Computed values

When CdGa4P4S [Cm] is calculated with vdW-DF2, the calculated width of the largest electronic gap close to EF is 1.503 eV and the calculated highest occupied to lowest unoccupied eigenvalue gap is 1.503 eV.

When Hf6InSb [Pm-3] is calculated with WC, the mean density of states in a window of roughly ±0.4 eV centred on EF is 1.099 states/eV per atom.